{"formula": "N at the Σ13(431)[1̄11] symmetric tilt GB in bcc Mo", "case": "interstitial solute, N/A = 0.99 nm⁻²", "xc": "r2SCAN + Landauer transport", "remark": "this method missed its lab check on pure metals' clean boundaries; may not be converged", "excess specific resistance relative to the clean boundary [fΩ m²]": 0.013, "Sharvin-corrected specific resistance [fΩ m²]": 0.824, "electron reflection coefficient R (mean) [%]": 49.4, "Landauer G/A [×10¹⁵ S/m²]": 0.5997}
{"formula": "S segregants at the asymmetric 52.2° Σ75 (3 4̄ 0)/(2 1̄1 10) grain boundary in fcc Cu", "case": "lowest-energy decoration found, 2.09 solute atoms per nm²", "xc": "PBEsol + Landauer transport", "remark": "the same calculation in r2SCAN missed its lab check on pure metals' clean boundaries; the solute changed the boundary's structure", "excess specific resistance relative to the clean boundary [fΩ m²]": 0.21, "Sharvin-corrected specific resistance [fΩ m²]": 0.405, "electron reflection coefficient R (mean) [%]": 32.1, "Landauer G/A [×10¹⁵ S/m²]": 0.7934}
{"formula": "Ti solute at the (202̄1)[12̄10] STGB in hcp Ru", "case": "occupying Ru lattice sites, 4.18 solutes per nm²", "xc": "LAK + Landauer transport", "remark": "the same calculation in r2SCAN missed its lab check on pure metals' clean boundaries; may not be converged", "excess specific resistance relative to the clean boundary [fΩ m²]": 0.179, "Sharvin-corrected specific resistance [fΩ m²]": 0.646, "electron reflection coefficient R (mean) [%]": 49.3, "Landauer G/A [×10¹⁵ S/m²]": 0.7634}